Computed values

Q: What does rev-vdW-DF2 give for Rh(CH2CHCHCH2)Cp adsorbed on Rh(211)?
A: The shortest adsorbate-surface Rh-Rh bond length is 2.59 Å, the closest C(ads)–Rh(surf) contact is 2.14 Å, the length of the longest C-C bond within the adsorbed species is 1.47 Å and the maximum Rh-C bond length within the adsorbate is 2.37 Å.